Simulation summary

PBEsol on HSE06 geometries run on β-silicon nitride, B-on-Si substitution complexed with a Mg-on-Si substitution (B_Si–Mg_Si), charge -2, spin 1/2, about Cs symmetry, nucleus: Si with 4 N at 1.72 to 1.74 Å, 3.36 Å from the atom with the most spin, mean of 2 alike (remark: the isotropic part lacks core polarization) finished: Fermi-contact hyperfine coupling a for silicon-29 = 2.43 MHz, anisotropic part b of the silicon-29 hyperfine interaction (where A∥ = a + 2b) = -0.44 MHz
r2SCAN+rVV10//rev-vdW-DF2 run on dissociation of adsorbed SiH3CH3 into SiH2CH3* and H* on the Co/Si-terminated (100) surface of CoSi at an EtCp precoverage of 1.9 nm⁻², lateral cell area: 1.56 nm² (remark: not checked against measurements; it may split as it lands; the slab's lower magnetic state isn't used) finished: ΔE of reaction with adsorbates at infinite separation = -0.38 eV
DD-r2SCAN run on zinc-blende ZnTe, Fe-on-Zn substitution (Fe_Zn), net magnetization 4 μB (q = 0), 3 μB (q = -1) (remark: such barriers missed their lab check, and real ones can be far lower) finished: classical barrier to electron trapping by the defect in charge state 0, from configuration-coordinate curves = 0.47 eV, ΔE_b for e⁻ capture (Marcus), initial charge state 0 = 0.45 eV
DD-PBE0 run on Si substitution for Hf at the (011) twin boundary in m-HfO2, charge 0e, solute coverage 1/1.13 nm⁻² (remark: not checked against measurements) finished: E_seg at the most stable segregation site, relative to a substitutional site in bulk HfO2 (negative if bound) = -2.11 eV